Calculated properties

Crystal & Symmetry & Theory & log-log slope of magnetic moment versus volume & Bulk modulus B [GPa] \\
\hline
Hf2MnSi2 & P4/mbm, no. 127 & r2SCAN meta-GGA & 1.43 & 138 \\
Nb5Fe & Cmmm & r2SCAN meta-GGA & 2.96 & 164 \\